Computed values

Task: estimate the r2SCAN+rVV10//rev-vdW-DF2 result for the reaction Cu(dmap)2* → Cu(dmap)* + dmap* on Al-terminated θ-CuAl2(001) precovered with 1.1 dmap per nm² (1.83 nm² cell, dmap: 1-dimethylamino-2-propoxide) (remark: the same calculation in rev-vdW-DF2 missed its lab check on clean surfaces' barriers; the surface itself rearranges; it binds differently on the clean surface; the clean surface's value is doubtful).
Answer: transition-state destabilisation relative to the clean surface, both energies referenced to the gas (positive = less stable) 0.77 eV